First-principles data

Q: What does r2SCAN+U+rVV10 give for Br₈CrIn₃Tl₃ [C2/m]?
A: The energy above hull is 80 meV/atom, the density is 4.99 g/cm³ and the formation energy with spin-orbit coupling is -0.758 eV/atom.

Q: What does DFT (r2SCAN) give for Al₄Co₅In [P4/mmm]?
A: The electrons per atom (filled shells, Al 3p) is 2.3 and the band centre from the Fermi level (filled shells, Al 3p) is -4.26 eV.